vdW-DF-cx predicts that a Pb-on-Au substitution (PbAu) in hexagonal AuNaTe in P6₃/mmc (1 out of 8) has a calculated energy separation between the highest filled and lowest empty states of 0.000 eV.
HLE17 predicts that the (10-10) surface of Cd2HgO3 in R-3m (4.9 Å film) has a calculated bandgap energy of 0.00 eV.